DFT results

barium manganese oxide Ba$_{2}$MnO$_{3}$ (C2/c), point defect Va$_{\mathrm{Ba}}^{0}$ (site 1 of 2), cell size N$_{atoms}$ = 24 | DFT-PBE (remark: not the ground state) | calculated largest gap near E$_{F}$: 0.347 eV | calculated gap between the highest occupied and lowest unoccupied levels: 0.347 eV
BaGaO2F (P4/mmm) | DFT-PBEsol | volume: 13.1 Å³ per atom
yttrium lutetium oxide YLuO$_{3}$ (P3m1), point defect Zr$_{\mathrm{Lu}}$ (site 1 of 3), Zr doping level: 16.7% | DFT-PBE | lattice parameter a: 3.632 Å | lattice constant c: 17.53 Å | mean dopant-site bond length (CN = 7): 2.315 Å | change in average atomic volume: -0.604 %
ordered AlIn$_{0.5}$Ga$_{0.5}$O$_{3}$ (R3), point defect Al$_{\mathrm{Ga}}^{0}$, cell size N$_{atoms}$ = 40 | LAK | calculated largest gap near E$_{F}$: 4.329 eV | calculated gap between the highest occupied and lowest unoccupied levels: 4.329 eV
Ga3PAsSb (Imm2), neutral As vacancy, 30-atom cell, from the pure elements | PBE+D3(BJ) (remark: doubtful: it includes the strain energy of another functional's geometry) | E$_{f}$: 2.96 eV
B1 silver(I) chloride, point defect Mg$_{\mathrm{Ag}}$, Mg doping level: 12.5% | DFT-r2SCAN | lattice parameter a: 5.577 Å | mean dopant-site bond length (CN = 6): 2.534 Å | change in average atomic volume: 1.952 %
Zn$_{2}$HgS$_{2}$Se (P3m1), point defect Te$_{\mathrm{Se}}$ (next to 4 Hg), on 1 of 6 sublattice sites | MACE-MPA-0+D3(BJ) (machine-learned potential) | substitutional energy: 0.43 eV
YNaAsBr (R3m), (11$\bar{2}$0) surface, 16.5 Å thick | PET-OMat-S (machine-learned potential) | E$_{surf}$: 0.60 J/m^2
gallium aluminum nitride GaAl$_{5}$N$_{6}$ (Cm) | PET-MAD-S 1.6+D3(BJ) (machine-learned potential) | volume: 10.5 Å³ per atom
FeB-type titanium monosilicide, (0 0 1) surface, 5.0 Å thick | rev-vdW-DF2 | near-Fermi-level density of states (DOS, window half-width ≈ 0.2 eV): 1.253 states/eV per atom
ordered In$_{0.4}$Al$_{0.6}$P$_{0.4}$As$_{0.6}$ (R3m) | DFT-PBE | incompressibility: 64 GPa
ordered W$_{0.5}$Mo$_{0.5}$Se$_{2}$ (C2/m), 2D slab, number of layers: 3 | optB88-vdW | conduction band minimum below the vacuum level: 4.21 eV